{"formula": "CsSnH", "sg": "Ama2", "xc": "HSE06 hybrid DFT", "calculated band gap [eV]": 1.08}
{"formula": "As2 Ga3 P1", "sg": "P3m1", "case": "+1.5% strain along [0001], no Poisson relaxation", "xc": "LDA+SOC", "calculated band gap [eV]": 0.40}
{"formula": "Si1 Zr5", "sg": "R32", "case": "same cell size and shape as Ti5Si", "xc": "r2SCAN meta-GGA", "calculated band gap [eV]": 0.00}
{"formula": "Ag1 Be1 Na1 Se4 Si1", "sg": "I-4", "case": "-1.6% [110] uniaxial strain", "xc": "HSE06 hybrid DFT", "calculated band gap [eV]": 2.63}